Calculated properties

[rev-vdW-DF2//r²SCAN+rVV10] Ge(110) capped by a monolayer of F, one on each topmost Ge, etch step (*Ge)(*GeF)GeF2 + Cl2(g) → (*Ge)GeClF2 + *GeClF (Cl2 breaking the Ge-Ge chain bond; once the site has reacted with 1 F2), surface area of 1.36 nm² per cell (remark: not checked against measurements): reaction energy from the separated reactants to the product = -2.36 eV
[PBEsol on HSE06 geometries] hexagonal GaN, complex of a substitutional Cd impurity at the Ga site and a substitutional Cd impurity at the Ga site, charge -1, spin 1/2, about Cs symmetry, nucleus: N with 3 Ga at 1.90 to 1.92 Å and 1 Cd at 2.17 Å, 3.32 Å from the atom with the most spin: ¹⁴N isotropic hyperfine coupling constant = 5.93 MHz, dipolar hyperfine coupling T of ¹⁴N (A∥ = A_iso + 2T) = 5.71 MHz, integrated spin magnetization in the atom's Voronoi volume = 0.115 electrons
[DD-PBE0 on HSE06 geometries] β-Si3N4, Ag in an interstitial position, charge 0, spin 1/2, about C3h symmetry, nucleus: Si with 4 N at 1.73 to 1.74 Å, 6.05 Å from the atom with the most spin, mean of 6 alike (remark: the isotropic part lacks core polarization): ²⁹Si isotropic hyperfine coupling constant = -2.08 MHz, ²⁹Si dipolar hyperfine coupling T (A∥ = a_iso + 2T) = -0.05 MHz
[r²SCAN-D4//ωB97X-D3(BJ)] the gas-phase ion-pair formation e⁻ + PhNMe2 → Ph⁻ + NMe2⁺ (rearranged) + e⁻, parent molecule: N,N-dimethylaniline (remark: not checked against measurements): thermodynamic threshold (T = 0 K) = 8.79 eV
[r²SCAN ΔSCF on r²SCAN+rVV10 geometries] α-Al2O3 (0001) (hydroxylated, bridging OH: 15.3 nm⁻²), surface O atom (bonded to H and 2 Al, and to Ni of the adsorbate; donating 2 H bonds to O; level with the adsorbate-free surface's top heavy atom; one of 2 alike) beside the adsorbed product of the step O-H* + NiCp2 → O-Ni(C5H5)* + CpH, coverage 0.73 × 10¹⁴ cm⁻² (remark: its lab check passed, but had no case like this; the product may have lower forms): O 1s binding energy (referenced to the vacuum level of the adsorbate-free surface, calibrated to one measured line) = 535.53 eV, O 1s binding energy shift relative to the substrate peak = 1.29 eV, O 1s initial-state shift vs. the substrate line = 0.92 eV, ΔBE_final(O 1s) vs. substrate peak = 0.37 eV
[optB88-vdW//rev-vdW-DF2] reaction MoCp(CO)2(NO)* + O* → Mo(cyclo[CCHCHCHCH])(CO)2(NO)* + OH* on Mo(321) precovered with 10.8 O per nm², in-plane cell area 1.67 nm² (remark: the same calculation in rev-vdW-DF2 missed its lab check on clean surfaces' barriers): activation energy relative to the separately adsorbed reactants = 2.85 eV
[hybrid DFT (HSE06)] interstitial hydrogen in amorphous indium gallium zinc oxide (In:Ga:Zn = 1:4:1), 174-atom model no. 6, E_F = E_CBM, chemical potential from ½H2 (remark: a learned potential made the glass; the activation energy is too high, to judge by measurements): sum of the lowest formation energy and the long-range migration barrier, charge +1 = 0.68 eV
[DLPNO-CCSD(T)/CBS//B3LYP-D4 plus ωB97M-V/SMD solvation] HF2⁻-induced splitting of SiF3-OSiH3 (SiO2 model cluster) at its Si–O bond under aqueous conditions, associative attack at 1 molar etchant, with 2 more water molecules included explicitly (remark: this method missed its lab check): relative Gibbs energy of TS4 (Si-O bond breaking, 25 °C, separated reactants set to zero) = -23.3 kJ mol⁻¹, product-complex free energy at 25 °C, referenced to the free reactants = -38.5 kJ mol⁻¹
[r²SCAN+rVV10] single chlorine atom on a suspended single-layer 1H-WS2 membrane with one sulfur atom missing from its upper side, at the transition state for permeation (remark: bonds of the sheet break open): guest height above the sheet's central plane = -1.49 angstrom, Bader net charge Q_Cl = -0.51 e, site-projected magnetic moment of Cl inside its PAW sphere = 0.02 Bohr magnetons, minimum Cl(guest)–W(sheet) distance = 2.33 angstrom, maximum displacement magnitude u_max among sheet atoms = 1.71 angstrom, sheet distortion energy ΔE_dist = 6.95 eV
[DFT-PBEsol] bare ruthenium (0001) substrate, band of the C-O stretch of CO bonded to Ni (one mode per cell) at the reacting site after the step Ni(CO)4 → Ni(CO)3* + CO*, in-plane cell area of 1.0 nm² (remark: the product may have lower forms): average length of the stretching bonds = 1.149 angstrom
[DFT (r2SCAN)] adsorbate-free Pt(110), recoil ejection of Pt from the surface, θ = 0° kick along the outward normal to the uppermost atom (Pt, 7 Pt-Pt bonds), 0.87 nm² cell, 0 K: mean length of its Pt–Pt bonds with the surface prior to the kick = 2.71 angstrom, Bader charge on the kicked Pt atom before the kick = -0.03 e, mean Bader charge on the bonded Pt neighbors before the kick = 0.00 e
[optB88-vdW//rev-vdW-DF2] Si3H8 on Si-terminated tetragonal WSi2(112) at an initial Si adatom coverage of 14.5 × 10¹⁴ cm⁻², in-plane cell area 1.24 nm² (remark: the same calculation in rev-vdW-DF2 missed its lab check on clean surfaces; the surface itself rearranges; the layer rearranges into a lower form than its reference; an adsorbed state may be short-lived; the search may have missed a lower arrangement of the layer): E_ad (negative = bound) = -0.92 eV, change in E_ads with respect to the pristine surface (positive = less strongly bound) = -0.28 eV
[PBEsol on HSE06 geometries] beta-Ga2O3 (space group C2/m), substitutional Br impurity at the O site, +2 charge state, spin-1/2, at the O site with 3 Ga neighbors at an average distance of 1.91 Å, near-C1 symmetry (remark: this charge is never the stable one): spin population summed over all Br atoms = 0.25 electrons, spin population summed over all Ga atoms = 0.01 electrons, spin population summed over all O atoms = 0.74 electrons
[DFT (r2SCAN)] gallium zinc oxide (amorphous, 1 Ga per 1 Zn), O atom (bonded to 1 Ga and 2 Zn; 3.56 Å from the defect) at interstitial H (charge -1; as a hydroxyl; nearest metals Ga at 2.3 Å, Zn at 2.4 Å, Zn at 2.6 Å, Zn at 2.7 Å and Zn at 2.9 Å) (remark: such values missed their lab check; a learned potential made the glass; metals trap two of the electrons): ¹⁷O quadrupolar coupling constant C_Q = 3.40 MHz, η (EFG) = 0.83
[ωB97M-V/SMD//B3LYP-D4] reaction of HF2⁻(aq) with the low-k SiOCH model cluster Si(OH)3-CH3 that cleaves the Si–C bond, associative attack at 1 molar etchant, with 4 more water molecules included explicitly (remark: this method missed its lab check): gas-phase electronic contribution to the activation free energy at 25 °C = 32.5 kJ mol⁻¹, ΔΔG‡_solv (continuum model, 25 °C) = 56.5 kJ mol⁻¹, zero-point energy contribution to the Gibbs free energy of activation at 25 °C = 8.5 kJ mol⁻¹, finite-temperature enthalpy correction to the Gibbs free energy barrier (without ZPVE) at 25 °C = -3.0 kJ mol⁻¹, −TΔ‡S (25 °C) = 58.5 kJ mol⁻¹
[r²SCAN on r²SCAN+rVV10 geometries] bare monoclinic ZrO2(-111), surface O atom (bonded to 3 Zr, and to Cl of the adsorbate; 0.5 Å below the adsorbate-free surface's top heavy atom) beside intact adsorbed ClF3, coverage 0.75 per nm² (remark: at best metastable, as a reacted form is lower): Bader atomic charge q(O) in the electronic ground state = -1.12 e, net Bader charge of the core-ionized oxygen atom, core-hole charge included = -0.74 e